First-principles data

| Compound | Space group | Case | Theory | Remark | Result |
|---|---|---|---|---|---|
| bixbyite In2O3 | - | Co at the In position, charge -1, spin 3/2, on the In site with 6 O at a mean 2.19 Å, about C2 symmetry, nucleus: O with 1 Co at 2.09 Å and 3 In at 2.16 to 2.19 Å, 2.09 Å from the atom with the most spin, mean of 2 alike | HSE06 | - | smallest-magnitude principal value of the ¹⁷O hyperfine tensor -10.1 MHz; ¹⁷O principal hyperfine coupling constant (middle by magnitude) -11.2 MHz; ¹⁷O principal hyperfine coupling constant (largest in magnitude) -16.8 MHz; core contribution to the ¹⁷O Fermi contact term 1.40 MHz |
| OH-terminated α-cristobalite SiO2(101) with 4.9 single Si-OH groups per nm² | - | gain peak (mostly the O-H stretch of OH bonded to Si; the lower in wavenumber of 2 such) in the infrared difference spectrum (after less before, reacting groups only, field normal to the surface, 20 cm-1 line width) of the step Zn-O-H* + HfCl4 → Zn-O-HfCl3* + HCl (earlier: ZnMe2 binds at O-H and loses Me as CH4, then H2O replaces the grafted group's Me with OH, releasing CH4), A_cell = 1.6 nm² | r2SCAN+rVV10 | not checked against measurements; the product may have lower forms | increase in infrared intensity per cell (equivalent single line of the same height) 60 km/mol |
| monoclinic HfO2 | P21/c | Mg on Hf's site next to interstitial Li, charge 0, spin 1/2, about C1 symmetry, nucleus: O with 3 Hf at 2.03 to 2.15 Å, 2.83 Å from the atom with the most spin | HSE06 | this charge is never the stable one | site-projected net spin of p character (PAW sphere) 0.032 electrons |
| the reaction TaF5* → TaF4* + F* on Si-terminated TaSi2(10-12) precovered with 7.9 Cl per nm² | - | 1.53 nm² cell | r2SCAN+rVV10//rev-vdW-DF2 | the same calculation in rev-vdW-DF2 missed its lab check on clean surfaces' barriers; the surface itself rearranges; the layer rearranges into a lower form than its reference; counts from the reactant's rearranged layer; the top may be too high, as its layer is in a higher form than the reactant's; may include a further rebuilding of the surface | forward barrier Ea,fwd, referenced to the adsorbed reactant 1.80 eV |
| α-Al2O3 | #167 | Mo at the Al position, charge -1, spin 1, about C3 symmetry, nucleus: O with 3 Al at 1.80 to 1.93 Å and 1 Mo at 2.10 Å, 2.1 Å from the atom with the most spin, mean of 3 alike | PBEsol on HSE06 geometries | - | ¹⁷O hyperfine coupling (Axx + Ayy + Azz)/3 0.60 MHz; ¹⁷O anisotropic HFCC A_aniso (A∥ = A_iso + 2A_aniso) 1.81 MHz; electric quadrupole interaction constant eQV_zz/h of O-17 2.32 MHz; site spin magnetisation (Voronoi-cell integration) 0.071 electrons |
| hydrogen-terminated silicon (100)-(2×1) with singly capped dimer atoms, modified by adding 5.1 × 10¹⁴ cm⁻² of HCl | - | recoil ejection of SiH3 from the surface, 4.047 eV center-of-mass recoil of SiH3 along the outward normal, with its Si atom 2.39 Å below the highest atom and 1 Si-Si bond to the substrate, cell area 1.18 nm², T = 0 K, one trajectory | r2SCAN molecular dynamics | - | maximum atomic displacement in the slab as the SiH3 clears the surface 1.01 Å |
| zinc-blende CdTe | - | Cd vacancy, spin-polarized, total moment 0 μB at charge state 0 and 1 μB at charge state -1 | HISS | one charge is never the lowest (negative U); from an extrapolated curve; such values missed their lab check | reorganization energy in charge state 0, from the optimized geometry of charge state -1 1.33 eV |
| surface reaction MoF6_ads → MoF5_ads + F_ads on Mo(321) with 10.8 × 10¹⁴ cm⁻² of preadsorbed O | - | lateral cell area: 1.11 nm² | r2SCAN+rVV10//rev-vdW-DF2 | the same calculation in rev-vdW-DF2 missed its lab check on clean surfaces' barriers; the layer rearranges into a higher form than its reference, and a lower one may exist; further bonds break past the saddle | apparent activation energy relative to the gas-phase reactant -2.00 eV |
| amorphous In-Ga oxide (In:Ga = 1:2) | - | O atom (neighbours Ga at 1.81 Å (which has 4 O), Ga at 1.85 Å (4 O), In at 2.15 Å (6 O); 3.62 Å from the defect) at an O vacancy with one H 2.7 Å away (charge -1; as H on metal; the missing O was bonded to 1 In and 2 Ga; the metals nearest to the vacant site are Ga at 0.8 Å, In at 2.3 Å, Ga at 2.8 Å, Ga at 3.2 Å and Ga at 3.5 Å) | r2SCAN ΔSCF | not checked against measurements; a learned potential made the glass; metals trap two of the electrons, and in HSE06 such forms are almost never as stable as charge +1; without the cell's charged background, about 0.2 eV higher per unit of positive charge | O 1s BE shift vs. mean O BE of the defect-free film -0.29 eV |
| single lead atom on the (110) face of tantalum | - | - | RPBE | the same calculation in r2SCAN+rVV10 missed its lab check on barriers | adatom migration barrier for hopping in the most favourable direction 0.109 eV |
| BN | F-43m | Mg on B's site next to Mg on B's site, charge -1, spin 1/2, about C2v symmetry, nucleus: B with 4 N at 1.46 to 1.60 Å, 1.46 Å from the atom with the most spin, mean of 2 alike | DD-PBE0 on HSE06 geometries | - | isotropic ¹¹B hyperfine coupling constant -19.1 MHz; A_dip(¹¹B) (A∥ = A_iso + 2A_dip) 2.25 MHz; site spin magnetisation (Voronoi-cell integration) -0.007 electrons |
| amorphous InGaZnO4 of low density (5.53 g/cm³) | - | H atom (neighbours Zn at 1.63 Å (which has 3 O), In at 1.89 Å (5 O); nearest O at 2.70 and 2.74 Å) at an O vacancy holding one H (charge -1; as H on metal; the missing O was bonded to 3 In and 1 Zn; nearest metals Zn at 2.1 Å, In at 2.3 Å, In at 2.5 Å, In at 2.5 Å and In at 2.8 Å) | LAK on r2SCAN geometries | such values missed their lab check, which had only other elements; a learned potential made the glass; it may ionize in a larger cell; metals trap two of the electrons, and in HSE06 such forms are almost never as stable as charge +1 | ²H NMR quadrupolar coupling parameter C_Q 0.078 MHz; quadrupolar asymmetry 0.19 |
| wurtzite GaN | P63mc | F on N's site next to Mn on Ga's site, net spin 4 μB at charge +2 and 5 μB at charge +1 | r2SCAN + one-dimensional multiphonon theory with HSE06 coupling | such values missed their lab check badly, and real capture can be far faster | direct MPE hole capture cross section at 300 K (initial charge +1) 1.6e-18 cm² |
| β-Si3N4(0001) with 6.0 NH2 and 6.0 NH per nm² | - | reaction N-SiH(NMe2)2* + N → N-SiH(NMe2)(NMeCH2)* + NH (hydrogen abstraction by a radical; following N-H* + SiH(NMe2)3 → N-SiH(NMe2)2* + HNMe2; the grafted Si is bonded to one NH of the surface), 1.50 nm² cell | HSE06-D3(BJ)//r2SCAN+rVV10 | - | calculated thin-slab band gap including surface states before the reaction 4.16 eV; energy of the slab's highest occupied state with respect to vacuum prior to reaction -5.01 eV; pre-reaction slab LUMO (vs. vacuum) -0.84 eV; calculated electronic gap of the thin slab model with its surface states in the TS structure 2.50 eV; calculated electronic gap of the thin slab model with its surface states following the reaction and release of any volatile product 2.71 eV; E_HOMO (slab, vs. vacuum, after reaction, any gas product removed) -3.69 eV |
| 4H-SiC | - | Be–P defect pair (Be_{Si}–P_{C}), 4H polytype, charge 0, spin 1/2, on the hexagonal site of Si and the quasi-cubic site of C, about C1 symmetry, nucleus: C with 4 Si at 1.88 to 1.90 Å, 3.27 Å from the atom with the most spin | r2SCAN on HSE06 geometries | in a test radical the isotropic part was over 25% off the all-electron value | carbon-13 contact hyperfine coupling 8.20 MHz; dipolar ¹³C hyperfine coupling constant T (A∥ = a_iso + 2T) 4.03 MHz |
| elementary reaction ZrCl4(ads) + AlCl3(ads) → AlCl4(ads) + ZrCl3(ads) on the Al-terminated (110) surface of ZrAl3 (D0_23) | - | - | harmonic transition-state theory on r2SCAN+rVV10//rev-vdW-DF2 | the same calculation in rev-vdW-DF2 missed its lab check on barriers; a much lower path may exist; further bonds break past the saddle | log10 of the forward rate constant in site⁻¹ s⁻¹ at 200 °C and unit coverages -9.3; log10 of the forward rate constant in site⁻¹ s⁻¹ at 300 °C and unit coverages -5.5; log10 of the forward rate constant in site⁻¹ s⁻¹ at 400 °C and unit coverages -2.8; log10 kb (s⁻¹ per site, unit coverages) at 300 °C 3.0 |